Compound; System; Theory; Remark; Initial-state O 1s binding-energy shift (relative to its element's mean in the defect-free film) [eV]; Initial-state O 1s binding-energy shift (relative to the same atom without the defect) [eV]
a-InGaZnO₄ at a low density of 5.53 g/cm³; "O atom (bonded to 2 In and 2 Ga; 3.37 Å from the defect) at an O vacancy (charge +2; the missing O was bonded to 2 In and 1 Ga; nearest metals In at 2.4 Å, In at 2.5 Å, Ga at 2.9 Å, Ga at 3.0 Å and Zn at 3.1 Å)"; DFT-r2SCAN; "not checked against measurements; a learned potential made the glass; without the cell's charged background, about 0.2 eV higher per unit of positive charge; with the core hole its sign may differ"; 0.11; -0.02